Q: What does DFT-PBEsol give for Ag5Co6Nb in Cmmm, #65?
A: The formation enthalpy is 0.39 eV per atom.

Task: estimate the AM05 result for Ge2Si in I4/mmm (started as MoSi2 type).
Answer: near-Fermi-level density of states (DOS, window half-width ≈ 0.2 eV) 0.423 states/eV per atom, Fermi-surface average of vF 12.12 10⁵ m/s and E − E(I4/mmm) -4.03 meV per atom

Task: estimate the hybrid DFT (HSE06) result for CuIn8Ni2Pd in P422, #89.
Answer: near-Fermi-level density of states (DOS, window half-width ≈ 0.4 eV) 0.346 states/eV per atom

Task: estimate the PET-OMAD-S+D3(BJ) (machine-learned potential) result for Mg3Hg3Se4Te2 in P3m1.
Answer: elastic constant C44 9.57 GPa, Poisson's ratio νH in the Hill approximation 0.393, polycrystalline longitudinal sound velocity 3.194 km/s, S-wave velocity of the polycrystalline material 1.339 km/s and Debye temperature ΘD from the average sound velocity 147.6 K

Task: estimate the SevenNet-0 (machine-learned potential) result for LiNbPt2 in P4/mmm, #123 ((001)-plane biaxial strain: -1%).
Answer: V/N 15.3 Å³ per atom

Q: What does DFT (LDA) give for B3CsS5 in P1, #1 (uniaxial [100] strain of -1.5%)?
A: The computed direct band gap is 2.384 eV.

Task: estimate the DFT-PBEsol result for HgNaTe in C2/m, #12.
Answer: formation enthalpy -0.43 eV per atom

Q: What does DFT (r2SCAN) give for K3NbO4 in I-42m, #121?
A: The bulk modulus B0 is 36 GPa.

Task: estimate the GAM result for Cd6SSe4Te in Cm, #8 (4.5 GPa).
Answer: near-Fermi-level density of states (DOS, window half-width ≈ 0.4 eV) 0.167 states/eV per atom

Task: estimate the revPBE0 result for CuGe2O5 in P-1.
Answer: computed energy gap 4.34 eV

Task: estimate the rev-vdW-DF2 result for sodium bisulfide in P4/nmm, #129.
Answer: median of the optical transition energies 7.110 eV

Q: What does DFT (r2SCAN) give for AgCuSe4SnZn in C2, #5 (ordered variant in I-4)?
A: The V/N is 24.7 Å³ per atom.